Cd4BeMgSe2Te4 in C2 was studied in GGA-PBEsol, where its average distance between Be and its 4 nearest neighbours equals 2.368 Å and its average distance between Mg and its 4 nearest neighbours equals 2.716 Å.

BeGePAs in Cc was studied in HSE, where its average distance between Be and its 4 nearest neighbours equals 2.211 Å.

BeMg3O4 in Cm was studied in r²SCAN, where its average distance between Be and its 4 nearest neighbours equals 1.765 Å and its average distance between Mg and its 4 nearest neighbours equals 1.954 Å.